## methylated amorphous SiO2 (a model of SiOCH), with 2.8 Si-CH3 and 1.4 OH per nm², bis(cyclopentadienyl)ruthenium adsorbed on a full inhibitor layer of (dimethylamino)trimethylsilane (bound by SiMe3(NMe2) + H* → SiC3H9* + C2H7N; 0.7 per nm²), 1.45 nm² cell, gas at 10 Pa
transition-state theory on ωB97M-V//r2SCAN+rVV10 results
remark: not checked against measurements; one patch of a glass that a learned potential made; the slab may have a lower form; with estimated vibrations
log10 of the equilibrium fractional coverage of the molecular (non-dissociated) precursor state at 250 °C, ignoring its reactions: -6.6

## amorphous Si3N4 with 4.3 NH2 and 4.3 NH per nm², 2,2,6,6-tetramethyl-3,5-heptanedione (enol) adsorbed, 2.33 nm² cell, gas at 10 Pa
transition-state theory on HSE06-D3(BJ)//r2SCAN+rVV10 results
remark: not checked against measurements; one patch of a glass that a learned potential made; the slab has a lower form
log10 of the equilibrium fractional coverage of the molecular (non-dissociated) precursor state at 250 °C, ignoring its reactions: -6.4